At the rev-vdW-DF2 on r2SCAN+rVV10 geometries level, one Kr atom in hydrogenated a-SiCN containing 21 atom % H (Si46N32C26H28 supercell) (at the bottleneck window of one cell, a ring made up of 6 Si, 3 C and 3 N, centered 0.7 Å from the nearest atom of the guest-free glass, shortest contact r(Kr···H) = 2.34 Å) (remark: not checked against measurements; the glass is a bond-switching model; bonds of the glass change) shows a barrier to permeation (highest point of the easiest path through the glass, relative to the free gas) of 5.23 eV. According to PBE0-D3(BJ) on r2SCAN+rVV10 geometries, one Kr atom in Si27C18O45H54 model of organosilicate glass (SiCOH) with a methyl-to-silicon ratio of 2:3 (bottleneck geometry for a single cell: centre to nearest atom of the empty glass 1.68 Å, shortest guest–glass separation Kr···H 2.74 Å) (remark: not checked against measurements; the glass is a bond-switching model) has a barrier to permeation (highest point of the easiest path through the glass, relative to the free gas) of 0.36 eV and a barrier to diffusion (highest point of the easiest path through the glass, relative to the lowest site) of 0.59 eV. According to r2SCAN+rVV10, one triplet O2 molecule in amorphous Al2SiO5 (at one cell's bottleneck, in a ring of 3 Al, 4 Si and 7 O atoms, centred 1.56 Å from the nearest atom of the undisturbed glass, closest contact O to O 2.28 Å) (remark: not checked against measurements; a learned potential made the glass; bonds of the glass change; the search can miss sites where the gas takes an electron or reacts) has a barrier to permeation (highest point of the easiest path through the glass, relative to the free gas) of 2.46 eV and a zero-point correction to the barrier to permeation of 0.06 eV. According to rev-vdW-DF2 on r2SCAN+rVV10 geometries, one triplet O2 molecule in amorphous Si44N62H26 (a model of SiN:H at 20 at.% H concentration) (at the bottleneck found in one amorphous cell, encircled by 8 Si and 8 N atoms, centered 1.37 Å from the closest unperturbed network atom, O and H making the closest contact at 1.90 Å) (remark: not checked against measurements; the glass is a bond-switching model; the search can miss sites where the gas takes an electron or reacts; for the intact gas, which may also react with the glass) has a barrier to permeation (highest point of the easiest path through the glass, relative to the free gas) of 1.60 eV and a barrier to diffusion (highest point of the easiest path through the glass, relative to the lowest site) of 1.57 eV. At the rev-vdW-DF2 on r2SCAN+rVV10 geometries level, one CO molecule in amorphous-phase SiO2 (diffusion bottleneck of a single cell, in an Si9O9 ring, centered 2.25 Å from the closest atom of the guest-free glass, closest contact d(C–O) = 2.56 Å) (remark: not checked against measurements; a learned potential made the glass) shows a barrier to permeation (highest point of the easiest path through the glass, relative to the free gas) of 0.92 eV and a barrier to diffusion (highest point of the easiest path through the glass, relative to the lowest site) of 1.25 eV. At the PBE0-D3(BJ) on r2SCAN+rVV10 geometries level, one H2 molecule in hydrogenated a-SiCN containing 39 atom % H (Si36N22C28H54 supercell) (bottleneck of one simulation box, ring composition Si13C10N3, nearest atom of the unperturbed glass 1.99 Å from the center, minimum guest–host separation r(H···H) = 2.13 Å) (remark: not checked against measurements; the glass is a bond-switching model) shows a barrier to permeation (highest point of the easiest path through the glass, relative to the free gas) of 0.15 eV and a barrier to diffusion (highest point of the easiest path through the glass, relative to the lowest site) of 0.31 eV. At the r2SCAN on r2SCAN+rVV10 geometries level, one H2 molecule in amorphous-phase TiSi2O6 (single-cell bottleneck in a ring containing 2 titanium, 4 silicon and 6 oxygen atoms, center-to-nearest-atom distance 1.94 Å in the pristine glass, closest approach 2.26 Å between H and O) (remark: not checked against measurements; a learned potential made the glass) shows a barrier to permeation (highest point of the easiest path through the glass, relative to the free gas) of 0.43 eV. According to rev-vdW-DF2 on r2SCAN+rVV10 geometries, one CH4 molecule in methyl-terminated OSG (SiCOH) with Me/Si = 1.0 (Si22C22O33H66 cell) (in the limiting constriction of one cell, whose centre lies 1.67 Å from the nearest atom of the undistorted network, shortest contact 2.10 Å for H···H) (remark: not checked against measurements; the glass is a bond-switching model) has a barrier to permeation (highest point of the easiest path through the glass, relative to the free gas) of 0.32 eV and a barrier to diffusion (highest point of the easiest path through the glass, relative to the lowest site) of 0.50 eV. At the rev-vdW-DF2 on r2SCAN+rVV10 geometries level, one Ar atom in amorphous silicon oxycarbide with 9% C and no H (modelled as Si42C10O64) (at one cell's bottleneck, in a ring of 6 Si, 1 C and 5 O atoms, centred 1.79 Å from the nearest atom of the undisturbed glass, closest contact Ar to O 2.44 Å) (remark: not checked against measurements; the glass is a bond-switching model) shows a barrier to permeation (highest point of the easiest path through the glass, relative to the free gas) of 3.13 eV and a barrier to diffusion (highest point of the easiest path through the glass, relative to the lowest site) of 3.42 eV. At the r2SCAN on r2SCAN+rVV10 geometries level, one He atom in amorphous-phase HfO2 (diffusion bottleneck of a single cell, in an Hf3O3 ring, centered 1.62 Å from the closest atom of the guest-free glass, closest contact d(He–O) = 1.94 Å) (remark: not checked against measurements; a learned potential made the glass) shows a barrier to permeation (highest point of the easiest path through the glass, relative to the free gas) of 2.25 eV and a barrier to diffusion (highest point of the easiest path through the glass, relative to the lowest site) of 1.59 eV. At the r2SCAN+rVV10 level, one CO molecule in OSG network (SiCOH) of composition Si30C10O55H30 with a third as many CH3 groups as silicon atoms (remark: not checked against measurements; the glass is a bond-switching model; in some cells the gas only turns or shifts at the saddle, or the top is approximate, as no saddle converged, or a lower path may be missing) shows a barrier to permeation (highest point of the easiest path through the glass, relative to the free gas, median over 5 cells) of 0.37 eV and a barrier to permeation with zero-point energy (highest point of the easiest path through the glass, relative to the free gas, median over 5 cells) of 0.41 eV. According to rev-vdW-DF2 on r2SCAN+rVV10 geometries, one H2 molecule in amorphous Si2N2O (at one cell's bottleneck, in a ring of 6 Si, 2 N and 4 O atoms, centred 1.97 Å from the nearest atom of the undisturbed glass, closest contact H to O 2.13 Å) (remark: not checked against measurements; a learned potential made the glass) has a barrier to permeation (highest point of the easiest path through the glass, relative to the free gas) of 1.09 eV and a barrier to diffusion (highest point of the easiest path through the glass, relative to the lowest site) of 1.29 eV. According to PBE0-D3(BJ) on r2SCAN+rVV10 geometries, one NH3 molecule in amorphous Si28B6P4O75 (BPSG, 3 B : 2 P : 14 Si) (at the bottleneck of one simulation cell, in a ring of 5 Si, 1 B, 1 P and 7 O atoms, centered 2.14 Å from the nearest atom of the unperturbed glass, shortest contact H–O 2.12 Å) (remark: not checked against measurements; the glass is a bond-switching model; a lower path may be missing) has a barrier to permeation (highest point of the easiest path through the glass, relative to the free gas) of 0.39 eV and a barrier to diffusion (highest point of the easiest path through the glass, relative to the lowest site) of 1.39 eV. According to r2SCAN on r2SCAN+rVV10 geometries, one He atom in amorphous-phase Si4O5N2 (remark: not checked against measurements; a learned potential made the glass) has a barrier to permeation (highest point of the easiest path through the glass, relative to the free gas, median over 5 cells) of 0.42 eV and a barrier to diffusion (highest point of the easiest path through the glass, relative to the lowest site, median over 5 cells) of 0.42 eV. At the PBE0-D3(BJ) on r2SCAN+rVV10 geometries level, one Ne atom in amorphous-phase Al2O3 (diffusion bottleneck of a single cell, in an Al5O5 ring, centered 1.81 Å from the closest atom of the guest-free glass, closest contact d(Ne–O) = 2.13 Å) (remark: not checked against measurements; a learned potential made the glass; bonds of the glass change) shows a barrier to permeation (highest point of the easiest path through the glass, relative to the free gas) of 2.79 eV and a barrier to diffusion (highest point of the easiest path through the glass, relative to the lowest site) of 2.25 eV. At the r2SCAN on r2SCAN+rVV10 geometries level, one HF molecule in a-SiO2 (1 OH per 6 Si, Si36O75H6 supercell) (diffusion bottleneck of a single cell, in an Si11O11 ring, centered 1.67 Å from the closest atom of the guest-free glass, closest contact d(H–O) = 1.47 Å) (remark: not checked against measurements; the glass is a bond-switching model) shows a barrier to permeation (highest point of the easiest path through the glass, relative to the free gas) of 0.26 eV and a barrier to diffusion (highest point of the easiest path through the glass, relative to the lowest site) of 0.91 eV. According to rev-vdW-DF2 on r2SCAN+rVV10 geometries, one NH3 molecule in FSG (SiOF) with 7 at.% F (modeled as Si36F8O68) (diffusion bottleneck in one simulation cell, ring of 10 Si + 10 O, center 1.72 Å from the nearest unperturbed host atom, closest contact d(N–Si) = 2.00 Å) (remark: not checked against measurements; the glass is a bond-switching model) has a barrier to permeation (highest point of the easiest path through the glass, relative to the free gas) of 0.21 eV and a barrier to diffusion (highest point of the easiest path through the glass, relative to the lowest site) of 0.66 eV. At the r2SCAN on r2SCAN+rVV10 geometries level, one H2 molecule in organosilicate glass (SiCOH) with CH2 as a quarter of its bridges (modelled as Si32C16O48H32) (remark: not checked against measurements; the glass is a bond-switching model; in some cells the top is approximate, as no saddle converged) shows a barrier to permeation (highest point of the easiest path through the glass, relative to the free gas, median over 5 cells) of 0.33 eV and a barrier to diffusion (highest point of the easiest path through the glass, relative to the lowest site, median over 5 cells) of 0.37 eV. According to rev-vdW-DF2 on r2SCAN+rVV10 geometries, one H2 molecule in amorphous SiOCN with 11 at.% H (Si40O40N18C10H14 model) (bottleneck of one simulation box, ring composition Si11N5O6, nearest atom of the unperturbed glass 1.84 Å from the center, minimum guest–host separation r(H···H) = 1.86 Å) (remark: not checked against measurements; the glass is a bond-switching model; one of the path's saddles is unconfirmed, so the barrier may be too low) has a barrier to permeation (highest point of the easiest path through the glass, relative to the free gas) of 0.01 eV and a barrier to diffusion (highest point of the easiest path through the glass, relative to the lowest site) of 0.15 eV. According to PBE0-D3(BJ) on r2SCAN+rVV10 geometries, one He atom in amorphous HfAl2O5 (at one cell's bottleneck, in a ring of 4 Al, 2 Hf and 6 O atoms, centred 1.55 Å from the nearest atom of the undisturbed glass, closest contact He to O 2.06 Å) (remark: not checked against measurements; a learned potential made the glass) has a barrier to permeation (highest point of the easiest path through the glass, relative to the free gas) of 1.08 eV and a barrier to diffusion (highest point of the easiest path through the glass, relative to the lowest site) of 0.74 eV. According to r2SCAN+rVV10, one He atom in amorphous-phase Ta2O5 (diffusion bottleneck of a single cell, in an Ta6O6 ring, centered 1.83 Å from the closest atom of the guest-free glass, closest contact d(He–O) = 2.04 Å) (remark: not checked against measurements; a learned potential made the glass) has a barrier to permeation (highest point of the easiest path through the glass, relative to the free gas) of 0.98 eV, a barrier to diffusion (highest point of the easiest path through the glass, relative to the lowest site) of 1.04 eV and a zero-point correction to the barrier to permeation of 0.08 eV. According to rev-vdW-DF2 on r2SCAN+rVV10 geometries, one Xe atom in hydrogenated amorphous carbon (a-C:H) with 36% H (modelled as C96H54) (at one cell's bottleneck, in a ring of 17 C atoms, centred 1.47 Å from the nearest atom of the undisturbed glass, closest contact Xe to H 2.27 Å) (remark: not checked against measurements; the glass is a bond-switching model) has a barrier to permeation (highest point of the easiest path through the glass, relative to the free gas) of 4.41 eV and a barrier to diffusion (highest point of the easiest path through the glass, relative to the lowest site) of 3.81 eV. At the rev-vdW-DF2 on r2SCAN+rVV10 geometries level, one Ar atom in PSG with a 1:8 P:Si atomic ratio (modeled as Si32P4O74) (single-cell bottleneck in a ring containing 7 silicon, 2 phosphorus and 9 oxygen atoms, center-to-nearest-atom distance 1.83 Å in the pristine glass, closest approach 2.58 Å between Ar and O) (remark: not checked against measurements; the glass is a bond-switching model) shows a barrier to permeation (highest point of the easiest path through the glass, relative to the free gas) of 1.37 eV and a barrier to diffusion (highest point of the easiest path through the glass, relative to the lowest site) of 1.58 eV. According to PBE0-D3(BJ) on r2SCAN+rVV10 geometries, one Ar atom in amorphous-phase AlN (bottleneck geometry for a single cell: centre to nearest atom of the empty glass 1.41 Å, shortest guest–glass separation Ar···Al 2.11 Å) (remark: not checked against measurements; a learned potential made the glass; bonds of the glass change; one of the path's saddles is unconfirmed, so the barrier may be too low; a lower path may be missing) has a barrier to permeation (highest point of the easiest path through the glass, relative to the free gas) of 6.36 eV and a barrier to diffusion (highest point of the easiest path through the glass, relative to the lowest site) of 4.87 eV. At the PBE0-D3(BJ) on r2SCAN+rVV10 geometries level, one N2 molecule in amorphous-phase ZrO2 (diffusion bottleneck of a single cell, in an Zr5O5 ring, centered 1.2 Å from the closest atom of the guest-free glass, closest contact d(N–O) = 2.25 Å) (remark: not checked against measurements; a learned potential made the glass; bonds of the glass change; for the intact gas, which may also react with the glass; a lower path may be missing) shows a barrier to permeation (highest point of the easiest path through the glass, relative to the free gas) of 4.67 eV and a barrier to diffusion (highest point of the easiest path through the glass, relative to the lowest site) of 3.54 eV. At the rev-vdW-DF2 on r2SCAN+rVV10 geometries level, one Ne atom in amorphous-phase HfSiO4 (single-cell bottleneck in a ring containing 2 hafnium, 4 silicon and 6 oxygen atoms, center-to-nearest-atom distance 1.85 Å in the pristine glass, closest approach 2.29 Å between Ne and O) (remark: not checked against measurements; a learned potential made the glass) shows a barrier to permeation (highest point of the easiest path through the glass, relative to the free gas) of 0.97 eV and a barrier to diffusion (highest point of the easiest path through the glass, relative to the lowest site) of 1.03 eV.